compound; space group; case; method; remark; elastic-constant Debye temperature TD [K]; measured
orthorhombic MnKFrF₅; Pmmm, no. 47; -; DFT-r2SCAN; -; 197.0; -
hexagonal Au₃Ta; P6̄m2, no. 187; -; DFT-r2SCAN; -; 173.3; -
hexagonal niobium diboride; -; -; DFT-PBEsol; -; 880.5; Debye temperature 606 K (calorimetric, low temperature, acoustic modes only convention, low-temperature heat capacity)
MnRhCoAl; F-43m; -; DFT-r2SCAN; -; 510.2; -
monoclinic LaC₂ (lanthanum dicarbide); C2/m, no. 12; -; DFT-PBEsol; -; 317.7; -
orthorhombic LiAgBaSe₂; Cmme, no. 67; -; DFT-r2SCAN; -; 209.9; -
monoclinic Pb₂SrBaSe₄; P2/m, no. 10; -; DFT-r2SCAN; -; 212.9; -
LaCuN3; R-3m; -; MACE-MPA-0 (machine-learned potential); -; 365.2; -
NbCu2; I4/mmm; -; DFT-r2SCAN; -; 352.8; -
Ca3SeTe2; P-3m1; on the lattice of Ca3STe2; DFT-HSE06; -; 285.9; -
monoclinic Ga₅In₃P₇Sb; Pm, no. 6; -; PET-OMat-S (machine-learned potential); -; 315.9; -
hexagonal Ag₂Nb; P6/mmm, no. 191; at the lattice parameters of NbCu₂; DFT-PBEsol; -; 489.9; -
orthorhombic Au₇PtTi; Imm2, no. 44; -; DFT-PBEsol; doubtful: it relaxed to a cell whose proportions differ from the given one's by over 8%; 135.8; -
tetragonal ZnHgMg₂S₄; I4̄2m, no. 121; -; DFT-PBEsol; -; 265.4; -
RhRu5; Cmmm; -; DFT-HSE06; -; 597.2; -
Na2SiMoN4; I-4; on the lattice of Na2GeMoN4; DFT-HSE06; -; 530.8; -
tetragonal TlHBr₂; I4/mcm, no. 140; -; DFT-PBEsol; -; 125.6; -
tetragonal NpSi₃; P4/mmm, no. 123; -; DFT-PBEsol; -; 450.4; -
orthorhombic GaSc; Pnma, no. 62; at the lattice parameters of ScSi; DFT-r2SCAN; -; 417.9; -
La3Cu2Ga4; C2/m; -; DFT-PBEsol; -; 284.9; -
Ru4SiGe; Pmc21; -; DFT-r2SCAN; -; 439.9; -
orthorhombic AlHg₂CsTe₄; I222, no. 23; -; DFT-PBEsol; -; 111.4; -
monoclinic Al₂Ag₂SeS₃; C2, no. 5; -; DFT-r2SCAN; -; 257.7; -
orthorhombic NiIrHf; Cmcm, no. 63; -; DFT-PBEsol; -; 293.4; -